First-principles data

| Crystal | Symmetry | Case | Method | Remark | Result |
|---|---|---|---|---|---|
| a-SiO2 with CH3 bonded to surface Si at 4.1 groups/nm² | - | Al atom (bonded to 3 C, and to O of the surface) of intact adsorbed AlMe3, coverage 0.69 per nm² | r2SCAN on r2SCAN+rVV10 geometries | one small patch, and a learned potential made the glass; at best metastable, as a reacted form is lower | ground-state Bader charge of Al 2.30 e; QTAIM charge of Al in the presence of the core hole, including the hole's charge 2.38 e; adsorbate Bader electron gain in the core-hole state (overstates charge transfer) 0.12 |
| HfZrO4 | Pc | Al on Hf's site next to Al on Hf's site, polar orthorhombic phase, Hf and Zr in alternate (001) planes, charge -2, atom: Al with 6 O at 1.89 to 2.17 Å, part of the defect | r²SCAN | - | ground-state Bader charge of Al 2.52 e |
| Si(100)-(2×1), with one OH and one H on each dimer, and every OH on the same side of the row | - | Al atom (in AlCl; bonded to Cl, and to 2 O of the surface) of the adsorbed product of the step O-H* + O-AlCl2* → (O)2AlCl* + HCl (earlier: AlCl3 monomer binds at O-H and loses Cl as HCl), coverage 0.85 per nm² | r2SCAN on r2SCAN+rVV10 geometries | the product may have lower forms | ground-state Bader charge of Al 2.42 e; QTAIM charge of Al in the presence of the core hole, including the hole's charge 2.69 e; adsorbate Bader electron gain in the core-hole state (overstates charge transfer) 0.47 |
| cubic TiN (titanium nitride) | Fm-3m, #225 | Al diffusion via vacancies, on N's site, paired with a vacancy of N | r²SCAN | - | q_Bader(Al) at the transition state 0.32 e; local magnetic moment on Al in the transition state 0.0 μ_B; V_rel (saddle point) 17.7 Å³; closest Al-N contact in the saddle-point configuration 1.79 Å; closest Al-Ti contact in the saddle-point configuration 2.32 Å |
| hexagonal SiC (silicon carbide) | P6_3mc, #186 | substitutional Al on the Si site at the (4,4) quadruple Shockley stacking fault on the (0001) plane, 4H polytype, Zhdanov numbers counted towards the Si face, charge -1 | r2SCAN (VASP) | - | Bader charge on Al at the site closest to the fault plane 2.3 e; closest aluminum–carbon contact at the position nearest the plane of the fault 1.972 Å; distance of the Al atom from its nominal position when occupying the site nearest the fault plane 0.00 Å; Q_Bader(Al), far from the fault 2.3 e; distance from Al to its nearest C neighbor in the bulk-like region far from the fault 1.972 Å; off-center displacement of Al far from the fault 0.00 Å |
| clean α-Al2O3(0001) surface | - | Al atom (in C2H5Al; bonded to C, and to 3 O of the surface) of reacted AlEt3 (split into C2H5Al (on O) and 2 × C2H5 (on Al)), coverage 0.73 per nm² | r2SCAN on r2SCAN+rVV10 geometries | other products may be lower | ground-state Bader charge of Al 2.38 e; QTAIM charge of Al in the presence of the core hole, including the hole's charge 2.60 e; adsorbate Bader electron gain in the core-hole state (overstates charge transfer) 0.30 |
| bare, unpassivated (10-10) AlN | - | surface Al atom (bonded to 3 N, and to Cl of the adsorbate; 0.1 Å above the adsorbate-free surface's top heavy atom) beside the adsorbed product of the step MoO2Cl2 → MoO2Cl* + Cl*, coverage 1.08 per nm² | r2SCAN on r2SCAN+rVV10 geometries | the product may have lower forms | ground-state Bader charge of Al 2.40 e; QTAIM charge of Al in the presence of the core hole, including the hole's charge 2.65 e |
| bare, unpassivated (110) RuAl | - | surface Al atom (bonded to 6 Ru and 3 Al, and to O of the adsorbate; level with the adsorbate-free surface's top heavy atom) beside intact adsorbed OH, coverage 1.00 per nm² | r2SCAN on r2SCAN+rVV10 geometries | - | ground-state Bader charge of Al 1.99 e; QTAIM charge of Al in the presence of the core hole, including the hole's charge 0.82 e |